{"formula": "RbCaPS4", "sg": "P2_1/m", "xc": "hybrid DFT (HSE06)", "calculated direct gap Eg^dir [eV]": 3.92}
{"formula": "ZrSi2O6", "sg": "C2/c", "xc": "hybrid DFT (HSE06)", "calculated direct gap Eg^dir [eV]": 6.88, "calculated band-gap energy (incl. SOC) [eV]": 6.79}